Simulation summary

amorphous Si36F8O68 representing fluorosilicate glass (SiOF) with 7 at.% F, reaction Si-F + HCl → Si-Cl + HF of one molecule with one Si-F bond, at one 1.58 Å bond picked as typical, with the attacked Si bonded to F at 1.58, O at 1.60, O at 1.60 and O at 1.63 Å, and the leaving F to 1 Si, with the molecule beside it, before it reacts
functional: r2SCAN+rVV10
remark: the glass is a bond-switching model
Bader effective charge of the Si being attacked: 3.27 e
atoms-in-molecules (AIM) net charge of the leaving fluorine: -0.84 e
Bader charge of the chlorine from the molecule: -0.36 e
transferred-H Bader charge: 0.37 e

Si40C44H60 model of a-SiC:H at 42 at% H, reaction Si-H + HCl → Si-Cl + H2 of one molecule with one Si-H bond, at one 1.48 Å bond picked as typical, with the attacked Si bonded to H at 1.48, C at 1.92, C at 1.93 and C at 2.03 Å, and the leaving H to 1 Si, at the transition state
functional: r2SCAN+rVV10
remark: the glass is a bond-switching model
Bader effective charge of the Si being attacked: 2.44 e
atoms-in-molecules (AIM) net charge of the leaving hydrogen: -0.14 e
Bader charge of the chlorine from the molecule: -0.70 e
transferred-H Bader charge: 0.09 e

hydrogenated amorphous silicon carbonitride (SiCN:H) with 39% H (modelled as Si36N22C28H54), reaction Si-H + HBr → Si-Br + H2 of one molecule with one Si-H bond, at one 1.5 Å bond picked for a low transition state, with the attacked Si bonded to 1 H, 1 N and 2 C, and the leaving H to 1 Si, before the molecule comes
functional: r2SCAN+rVV10
remark: the glass is a bond-switching model
Bader effective charge of the Si being attacked: 2.83 e
atoms-in-molecules (AIM) net charge of the leaving hydrogen: -0.68 e

OSG network (SiCOH) of composition Si27C18O45H54 with 1.5 silicon atoms per CH3 group, reaction Si-CH3 + HBr → Si-Br + CH4 of one molecule with one Si-CH3 bond, initial state with the molecule next to the bond, one site chosen for a low-lying TS, bond length 1.83 Å, attacked Si neighbors: 3 O + 1 C, leaving C neighbors: 3 H + 1 Si, angles to the bond: 110°, 110°, 113°
functional: r2SCAN+rVV10
remark: the glass is a bond-switching model
Bader effective charge of the Si being attacked: 3.15 e
atoms-in-molecules (AIM) net charge of the leaving carbon: -0.78 e
Bader charge of the bromine from the molecule: -0.23 e
transferred-H Bader charge: 0.22 e

amorphous SiO2 of ordinary density, built by bond switching, reaction Si-O + HF → Si-F + H-O of one molecule with one Si-O bond, at one 1.64 Å bond picked for a low transition state, with the attacked Si bonded to 4 O, and the leaving O to 2 Si at an angle of 129° to the bond, at the transition state
functional: r2SCAN+rVV10
remark: the glass is a bond-switching model; the highest of 2 saddles
Bader effective charge of the Si being attacked: 3.27 e
atoms-in-molecules (AIM) net charge of the leaving oxygen: -1.57 e
Bader charge of the fluorine from the molecule: -0.79 e
transferred-H Bader charge: 0.69 e

BPSG oxide with atomic ratios B/Si = 3/14 and P/Si = 2/14 (simulation cell Si28B6P4O75), reaction Si-O + H2 → Si-H + H-O of one molecule with one Si-O bond, TS, one representative site with initial d(Si–O) = 1.62 Å and ∠Si–O–Si = 136°, attacked Si neighbors 4 O, leaving O neighbors 2 Si
functional: r2SCAN+rVV10
remark: the glass is a bond-switching model
Bader effective charge of the Si being attacked: 3.20 e
atoms-in-molecules (AIM) net charge of the leaving oxygen: -1.52 e
Bader charge on the attacking H atom of the molecule: -0.54 e
transferred-H Bader charge: 0.48 e

Si2N2O (amorphous), reaction Si-N + H2 → Si-H + H-N of one molecule with one Si-N bond, unreacted molecule adjacent to a 1.77 Å bond picked for a low-energy TS, target Si 4-fold coordinated by N, leaving N 3-fold by Si at 120° and 132° to the bond
functional: r2SCAN+rVV10
remark: a learned potential made the glass
Bader effective charge of the Si being attacked: 3.06 e
atoms-in-molecules (AIM) net charge of the leaving nitrogen: -2.30 e
Bader charge on the attacking H atom of the molecule: -0.02 e
transferred-H Bader charge: 0.00 e

P-doped silica glass (PSG, atomic P/Si = 1/8, Si32P4O74 supercell), reaction Si-O + H2O → Si-OH + H-O of one molecule with one Si-O bond, initial structure without the molecule, one site selected for a low TS, d(Si–O) = 1.62 Å, ∠Si–O–Si = 132°, neighbors: 4 O (attacked Si), 2 Si (leaving O)
functional: r2SCAN+rVV10
remark: the glass is a bond-switching model
Bader effective charge of the Si being attacked: 3.27 e
atoms-in-molecules (AIM) net charge of the leaving oxygen: -1.62 e

Si44O66 model of amorphous SiOₓ with x = 1.5, reaction Si-Si + H2O → Si-OH + H-Si of one molecule with one Si-Si bond, at one 2.41 Å bond picked for a low transition state, with the attacked Si bonded to 2 O and 2 Si, and the leaving Si to 4 Si at angles of 97°, 118° and 121° to the bond, at the transition state
functional: r2SCAN+rVV10
remark: the glass is a bond-switching model
Bader effective charge of the Si being attacked: 2.26 e
atoms-in-molecules (AIM) net charge of the leaving silicon: 0.36 e
Bader charge of the oxygen from the molecule: -1.41 e
transferred-H Bader charge: 0.41 e

organosilicate glass (SiCOH) with CH2 as a quarter of its bridges (modelled as Si32C16O48H32), reaction Si-C + HCl → Si-Cl + H-C of one molecule with one Si-C bond, at one 1.87 Å bond picked for a low transition state, with the attacked Si bonded to 2 O and 2 C, and the leaving C to 2 H and 2 Si at angles of 108°, 108° and 120° to the bond, with the molecule beside it, before it reacts
functional: r2SCAN+rVV10
remark: the glass is a bond-switching model
Bader effective charge of the Si being attacked: 3.03 e
atoms-in-molecules (AIM) net charge of the leaving carbon: -1.43 e
Bader charge of the chlorine from the molecule: -0.48 e
transferred-H Bader charge: 0.43 e

hydrogenated amorphous silicon nitride (SiN:H) with 20% H (modelled as Si44N62H26), reaction Si-H + H2S → Si-SH + H2 of one molecule with one Si-H bond, at one 1.47 Å bond picked as typical, with the attacked Si bonded to 1 H and 3 N, and the leaving H to 1 Si, in the product
functional: r2SCAN+rVV10
remark: the glass is a bond-switching model
Bader effective charge of the Si being attacked: 2.99 e
Bader charge of the sulfur from the molecule: -0.68 e

OSG (SiCOH) with one methyl group per Si atom (modeled as Si22C22O33H66), reaction Si-CH3 + HF → Si-F + CH4 of one molecule with one Si-CH3 bond, for a single bond of 1.84 Å chosen as representative, the attacked Si having 3 O and 1 C nearest neighbours and the leaving C having 3 H and 1 Si at 110°, 111° and 112° to the bond, molecule adjacent prior to reaction
functional: r2SCAN+rVV10
remark: the glass is a bond-switching model
Bader effective charge of the Si being attacked: 3.16 e
atoms-in-molecules (AIM) net charge of the leaving carbon: -0.74 e
Bader charge of the fluorine from the molecule: -0.80 e
transferred-H Bader charge: 0.75 e

amorphous SiBCN with 8% H (modelled as Si28B24N54C8H10), reaction Si-C + HF → Si-F + H-C of one molecule with one Si-C bond, at one 1.82 Å bond picked for a low transition state, with the attacked Si bonded to 3 N and 1 C, and the leaving C to 1 B and 2 Si at angles of 106° and 133° to the bond, in the product
functional: r2SCAN+rVV10
remark: the glass is a bond-switching model; other bonds change too; the attacked bond doesn't fully break
Bader effective charge of the Si being attacked: 3.10 e
atoms-in-molecules (AIM) net charge of the leaving carbon: -2.06 e
Bader charge of the fluorine from the molecule: -0.88 e
transferred-H Bader charge: 0.08 e